{"formula": "alpha-aluminum(III) oxide", "case": "pair made of a substitutional lanthanum impurity at the aluminum site and a substitutional chlorine impurity at the oxygen site, in the q = +1 charge state", "xc": "r2SCAN", "remark": "such values missed their lab check", "O 1s E_B(defective) − E_B(pristine) in the initial-state picture for an atom 5.8 Å from the defect centre [eV]": 0.52}
{"formula": "carborundum (SiC)", "sg": "No. 186", "case": "O_C at the Si core of the vacancy-type Frank partial, 4H, 1/4[0001] Burgers vector, ⟨11-20⟩ line, (0001) fault, lowest core configuration found, one defect per 12.3 Å of dislocation line", "xc": "r2SCAN", "remark": "not checked against measurements", "charge transition level ε(+2/+1) at the dislocation core, relative to the bulk VBM [eV]": 0.60, "charge transition level ε(+1/0) at the dislocation core, relative to the bulk VBM [eV]": 1.03, "+2/+1 charge-state transition energy in the bulk crystal, away from the dislocation, referenced to the bulk valence band edge [eV]": 1.70, "+1/0 charge-state transition energy in the bulk crystal, away from the dislocation, referenced to the bulk valence band edge [eV]": 1.97}
{"formula": "amorphous InGaZnO4 with 6.9 OH per nm²", "case": "band of the Si-H stretch of SiH3 bonded to O (the 3rd highest in wavenumber of 3 such; one mode per cell) at the reacting site after the step O-H* + SiH3(NiPr2) → O-SiH3* + HNiPr2, 1.2 nm² cell", "xc": "r²SCAN+rVV10", "remark": "not checked against measurements; one small patch, and a learned potential made the glass; the product may have lower forms", "surface-normal component of the infrared intensity per cell [km/mol]": 1.9}
{"formula": "hexagonal lanthanum sesquioxide", "sg": "No. 164", "case": "pair made of the oxygen vacancy and a substitutional zirconium impurity at the lanthanum site, charge +1, on the O site with 6 La at 2.73 Å, atom: O with 1 Zr at 2.05 Å and 3 La at 2.43 to 2.47 Å, 2.1 Å from the defect", "xc": "HSE06 ΔSCF on r²SCAN geometries", "remark": "such values missed their lab check", "O 1s binding energy shift with respect to the corresponding site in the pristine bulk [eV]": 0.47, "O 1s core-level binding energy shift relative to the average over O sites in the perfect crystal [eV]": 0.60}
{"formula": "amorphous In-Zn-O with In:Zn = 1:5", "case": "Zn atom (bonded to 4 O; 3.79 Å from the defect) at interstitial H (charge +1; as a hydroxyl; nearest metals Zn at 2.3 Å, Zn at 2.4 Å, Zn at 2.8 Å, Zn at 2.8 Å and Zn at 2.8 Å)", "xc": "LAK on r²SCAN geometries", "remark": "such values missed their lab check; a learned potential made the glass", "⁶⁷Zn quadrupole coupling C_Q (eQV_zz/h) [MHz]": -19.3}
{"formula": "gas-phase ligand exchange Rh(hfac)(CO)2 + Zn(C2H5)2 → Rh(C2H5)(CO)2 + Zn(C2H5)(hfac)", "case": "hfac: hexafluoroacetylacetonate", "xc": "PW6B95-D3(BJ)//ωB97X-D3(BJ)", "remark": "not checked against measurements", "enthalpy change of the reaction at 298 K [kJ mol⁻¹]": -8.3}
{"formula": "wurtzite AlN with Mg on 16.7% of the cation sites and Hf on 16.7% of the cation sites", "case": "(0001) film at -3% biaxial strain, one quasi-random Al32Mg8Hf8N48 cell, uniform polarization reversal through the layered hexagonal structure", "xc": "r²SCAN+rVV10", "remark": "not checked against measurements", "polarization switching barrier [meV per formula unit]": 484.6, "reaction energy of polarization switching, E_final − E_initial, without dopant rearrangement [meV per formula unit]": -5.8, "spontaneous polarisation along c, taken as half the switched charge [μC/cm²]": 134.1}
{"formula": "H interstitial near the o-Hf0.5Zr0.5O2(100)/a-SiO2 interface", "case": "on the a-SiO2 side, 1.8 Å from interface 1, bonds: 1 O at charge +1, 1 Si at charge -1", "xc": "r2SCAN", "remark": "one site in one model; a metastable level in HSE06; the H stays a proton, with its electrons on the stack's own atoms; the same calculation in HSE06 missed its lab check", "thermodynamic transition level (+1/0) with respect to the valence band maximum of orthorhombic Hf0.5Zr0.5O2 [eV]": 4.25, "thermodynamic transition level (0/-1) with respect to the valence band maximum of orthorhombic Hf0.5Zr0.5O2 [eV]": 1.43}
{"formula": "aqueous conversion of [Zn(C2H3O2)3(H2O)3]⁻ (octahedral, singlet, ligand bound by 3 carboxyl O) to [Zn(C2H3O2)3]⁻ (octahedral, singlet, ligand bound by 6 carboxyl O)", "case": "balanced by liquid water; ligand, in any protonation state: acetate", "xc": "LC-ωPBE-D3(BJ)/SMD//B3LYP-D4 with no outer waters", "remark": "not checked against measurements", "ΔG⦵ at 25 °C [kJ mol⁻¹]": -27.2}
{"formula": "previously adsorbate-free (110) face of rutile-structure GeO2 in which 2 chlorine atoms take the place of each of 2.8 oxygen atoms per nm²", "case": "removal of one surface atom as GeCl4(g), surface unit cell of 1.07 nm²", "xc": "r²SCAN+rVV10", "remark": "not checked against measurements; an upper bound; sensitive to the slab's thickness", "E_removal (easiest site found, any ligands from the surface) [eV]": 3.04}
{"formula": "an α-In2Se3-type monolayer of Al2SeTe2 (Se-Al-Te-Al-Te from the bottom)", "case": "relaxed from a polar start, fourfold metal below and sixfold above", "xc": "PBEsol", "remark": "not checked against measurements; another form is lower than the polar one", "lattice const. [Å]": 3.942}
{"formula": "NbC", "sg": "Fm-3m", "case": "Mn migration by the vacancy mechanism, on Nb's site, paired with a vacancy of Nb", "xc": "RPBE on r²SCAN geometries", "remark": "the same calculation in r2SCAN missed its lab check; the ideal crystal is unstable in this method", "Q at fixed vacancy concentration [eV]": 4.04}
{"formula": "zinc-blende ZnS", "sg": "F-43m", "case": "Bi on Zn's site", "xc": "DD-RSH-CAM", "remark": "this charge state isn't settled", "minimum Bi–S interatomic distance in charge state +2 [Å]": 2.56, "Bi dopant offset from the lattice site at q = +2 [Å]": 0.05}
{"formula": "SiH3CH3 on NiSi2(111) with Si termination and an Cl precoverage of 9.5 per nm²", "case": "1.15 nm² surface supercell", "xc": "rev-vdW-DF2", "remark": "the surface itself rearranges", "carbon–hydrogen bond length in the adsorbate [Å]": 1.10, "carbon–silicon bond length in the adsorbate [Å]": 1.88, "silicon–hydrogen bond length in the adsorbate [Å]": 1.49}
{"formula": "ZrSi2", "sg": "Cmcm", "case": "free-standing 0.73 nm thick (001) film, 4 atomic layers", "xc": "PBEsol on rescaled r²SCAN geometries", "remark": "not checked against measurements", "energy ΔE above the bulk crystalline phase (T = 0 K) [eV atom⁻¹]": 0.490, "excess energy normalized by the nominal surface area at 0 K [J/m2]": 1.75}
{"formula": "dipalladium silicide (Pd2Si)", "sg": "No. 189", "case": "aluminum interstitial", "xc": "r2SCAN", "remark": "not checked against measurements", "Al defect formation energy (reference: elemental bulk Al) [eV]": -0.71}
{"formula": "Sc(MeCp)3 adsorbed on Al/Sc-terminated Al3Sc(111) precovered with 15.3 Al per nm²", "case": "2.03 nm² surface supercell", "xc": "rev-vdW-DF2", "remark": "this method missed its lab check on clean surfaces; the surface itself rearranges", "energy of adsorption (negative = exothermic) [eV]": -1.44, "ΔE_ads relative to the clean surface (positive = weaker adsorption) [eV]": 0.19}
{"formula": "clean Al(111) single-crystal surface", "case": "ordered monolayer of the phosphonic acid C11H25O3P (R-PO(OH)2 → RPO3H* + ½ H2, R = undecyl), 3.63 molecules/nm², 1 per cell", "xc": "r²SCAN+rVV10 on rev-vdW-DF2 geometries", "remark": "not checked against measurements", "work function of the bare surface [eV]": 4.17}
{"formula": "free-standing Hf0.5Zr0.5O2 slab (parent phase: monoclinic P21/c, orientation: (011), cation layers: 8)", "case": "layered Hf/Zr ordering, 1 adsorbed HCl per face, 38 Å² surface cell", "xc": "r²SCAN+rVV10", "remark": "not checked against measurements; sensitive to the arrangement of H", "separation of cation layers 1 and 2 (layer 1 at the face with the higher vacuum level) [Å]": 1.415, "separation of cation layers 2 and 3 (layer 1 at the face with the higher vacuum level) [Å]": 2.203, "separation of cation layers 3 and 4 (layer 1 at the face with the higher vacuum level) [Å]": 1.519, "separation of cation layers 4 and 5 (layer 1 at the face with the higher vacuum level) [Å]": 2.163, "separation of cation layers 5 and 6 (layer 1 at the face with the higher vacuum level) [Å]": 1.521, "separation of cation layers 6 and 7 (layer 1 at the face with the higher vacuum level) [Å]": 2.200}
{"formula": "elemental tantalum (Ta)", "sg": "No. 229", "case": "beryllium impurity atoms dissolved", "xc": "r2SCAN", "remark": "this method missed its lab check", "equilibrium E_a for interstitial diffusion, from the ground-state site [eV]": 1.76}
{"formula": "vacancy on the Si site near the interface of the Hf0.5Zr0.5O2/SiO2 layers on Si(001)", "case": "at a depth of 7.2 Å in the Si from interface 1, between its upper (001) surface and SiO2, site bound to 4 Si", "xc": "HSE06", "remark": "one site in one model; one charge is only metastable; a nearby site is lower; a lower state of another sort isn't counted; this method missed its lab check", "vertical charge transition level above the Si VBM (charge +2 → +1) [eV]": 0.03, "relaxation energy after the vertical transition from charge +2 to +1 [eV]": 0.15, "vertical charge transition level above the Si VBM (charge +1 → +2) [eV]": -0.29, "relaxation energy after the vertical transition from charge +1 to +2 [eV]": 0.18, "ΔQ (+2/+1) [amu^½ Å]": 2.1}
{"formula": "silicon vacancy close to the Si(111)/Si3N4 interface", "case": "d = 4.6 Å into Si from interface 1, 4 bonded Si neighbours", "xc": "HISS", "remark": "one site in one model; a nearby site is lower; a lower state of another sort isn't counted; not converged with the cell's size; the same calculation in HSE06 missed its lab check", "U_eff = E(q+1) + E(q−1) − 2E(q) at q = -1 [eV]": 0.70}
{"formula": "amorphous mixed oxide of indium, gallium and zinc in the atomic proportions 1:3:2", "case": "Ga atom (bonded to 4 O; 3.21 Å from the defect) at an O vacancy with one H 2.2 Å away (charge -1; as H on metal; the missing O was bonded to 3 Ga; the metals nearest to the vacant site are Ga at 1.6 Å, Ga at 1.6 Å, Ga at 2.5 Å, Ga at 3.2 Å and Ga at 3.3 Å)", "xc": "r2SCAN", "remark": "not checked against measurements; a learned potential made the glass; metals trap two of the electrons, and in HSE06 such forms are almost never as stable as charge +1; without the cell's charged background, about 0.2 eV higher per unit of positive charge; with the core hole its sign may differ", "Ga 1s BE shift (initial state only) vs. mean Ga BE of the defect-free film [eV]": -0.14, "initial-state Ga 1s core-level binding energy shift relative to the same atom in the defect-free structure [eV]": -0.12}
{"formula": "bare monoclinic-phase HfO2 (001) substrate", "case": "F atom (bonded to 2 Hf of the surface; F-surface Hf 2.06 to 2.16 Å) of reacted ClF3 (split into ClF (on O) and 2 × F (on Hf)), 0.95 nm⁻² coverage", "xc": "r²SCAN ΔSCF on r²SCAN+rVV10 geometries", "remark": "its lab check passed, but had no case like this; the surface is metastable, as it has a lower form; other products may be lower", "binding energy E_b of the fluorine 1s level with respect to the vacuum level of the surface without adsorbates (calibrated to one measured line) [eV]": 690.44}
{"formula": "interstitial O near the a-La2O3/a-SiO2 interface", "case": "3.2 Å from interface 1 in a-La2O3, coordinated by 4 La and 1 O in the +2 charge state and by 4 La in the -2 charge state", "xc": "r2SCAN", "remark": "one site in one model; a metastable level in HSE06; includes a wider rearrangement of the stack; the defect moves or rebonds away from this site; not converged with the cell's size; the same calculation in HSE06 missed its lab check", "+2/+1 CTL referenced to the VBM of amorphous La2O3 [eV]": 1.23, "+1/0 CTL referenced to the VBM of amorphous La2O3 [eV]": 0.49}
{"formula": "niobium monophosphide (NbP)", "sg": "No. 109", "case": "unsupported 0.66-nm-thick nanosheet with (112) faces, made, asymmetric slab of 6 atomic layers, ordered N adlayer of 3.4 atoms/nm² on the Nb-terminated top surface, T = 300 K, transport along [11-1]", "xc": "RPBE on rescaled r²SCAN geometries", "remark": "not checked against measurements; functionals differ widely on its moments; very sensitive to the Fermi level", "ballistic electrical conductance per unit width with a rigid -0.2 eV shift of the Fermi level [G₀/nm]": 1.74, "ballistic electrical conductance per unit width with a rigid -0.1 eV shift of the Fermi level [G₀/nm]": 1.92, "ballistic electrical conductance per unit width with a rigid +0.1 eV shift of the Fermi level [G₀/nm]": 2.42, "ballistic electrical conductance per unit width with a rigid +0.2 eV shift of the Fermi level [G₀/nm]": 3.22}
{"formula": "the aqueous cleavage of the Si-O bond of SiF3-OSiH3 (a cluster model of SiO2) by H3PO4", "case": "no further explicit waters, etchant at 1 mol/L, associative path", "xc": "LC-ωPBE-D3(BJ)/SMD//B3LYP-D4", "remark": "this method missed its lab check", "Gibbs free energy of association of the separated reactants into the reactant complex at 25 °C [kJ mol⁻¹]": 24.0, "ΔG_TS1 relative to the sum of the isolated reactants (Si–O bond making, T = 25 °C) [kJ mol⁻¹]": 28.4, "Gibbs free energy of the first intermediate (adduct) relative to the separated reactants at 25 °C [kJ mol⁻¹]": 20.1, "free energy of intermediate 2 (an adduct) with respect to the isolated reactants at 25 °C [kJ mol⁻¹]": 43.2, "G(TS3, Si-O breaking) − ΣG(isolated reactants) at 25 °C [kJ mol⁻¹]": 58.3, "ΔG_PC relative to isolated reactants (T = 25 °C) [kJ mol⁻¹]": 40.7}
{"formula": "amorphous SiO2 with 4.1 OH per nm²", "case": "reaction (O)2BCl* + H2O → (O)2B(OH)* + HCl (co-reactant's ligand exchange; following O-H* + BCl3 → O-BCl2* + HCl and then O-H* + O-BCl2* → (O)2BCl* + HCl; the grafted B is bonded to two O of the surface), 1.45 nm² cell", "xc": "r²SCAN+rVV10", "remark": "one patch of a glass that a learned potential made", "d(B–O) of the new bond in the product [Å]": 1.38, "d(H–O) of the new bond in the product [Å]": 0.97}
{"formula": "Nb_Hf in the a-HfO2/a-SiO2 stack between TiN(001) contacts with 1.7 excess O per nm²", "case": "2.6 Å from the electrode's outer plane at interface 1 (with the amorphous HfO2), at a site bonded to 1 N + 6 O, 8.6×10¹³ per cm²", "xc": "r2SCAN", "remark": "one site in one model; only its sign was checked against measurements", "change in n-type Schottky barrier height, ΔSBH_n (positive with rising EWF) [eV]": 0.01}
{"formula": "N on O's site with added H near the interface of amorphous Al2O3 on β-Ga2O3(-201)", "case": "β-Ga2O3, d = 5.9 Å from interface 1", "xc": "HSE06", "remark": "one site in one model; shallow levels aren't counted; its depth differs with its charge", "stable charge with the Fermi level at the VBM of β-Ga2O3 [e]": 1, "lowest-formation-energy charge state, E_F at CBM of β-Ga2O3 [e]": 0.00}
{"formula": "a free-standing (112) film of 8 cation layers cut from tetragonal (P42/nmc) ZrO2", "case": "indexed on a 3.6 × 3.6 × 5.2 Å cell, with 1 HCl taken up on each face per 37 Å² cell", "xc": "r²SCAN on r²SCAN+rVV10 geometries", "remark": "not checked against measurements; the bare film is only metastable; it may have no barrier to the lower form; only metastable", "adsorption energy per HCl relative to the bare film (negative if favorable) [eV]": -2.449}
{"formula": "zinc blende gallium monophosphide", "sg": "No. 216", "case": "substitutional platinum impurity at the gallium site, spin magnetic moments of 1 and 0 μB in charge states 0 and -1, respectively", "xc": "HISS", "remark": "the spin is unsure; this method missed its lab check", "(0/-) CTL above the VBM [eV]": 1.06, "(0/-) CTL below the CBM [eV]": 1.49}